* clean (001) face of TiSi2 in the C54 structure, Pt atom (bonded to 4 C, and to 2 Si of the surface) of intact adsorbed Pt(MeCp)Me3, adsorbed at a surface density of 0.64 × 10¹⁴ per cm²: PBEsol ΔSCF on r²SCAN+rVV10 geometries (remark: not checked against measurements; the thin slab distorts; the surface is metastable, as it has a lower form; partly dissociated, with a bond stretched by over 18%; at best metastable, as a reacted form is lower; less sure for a transition metal in a compound) core-level Pt 4f7/2 binding-energy shift (relative to Pt bonded to 8 C in gaseous Pt(MeCp)Me3, after adding the adsorbate-free surface's work function) -2.00 eV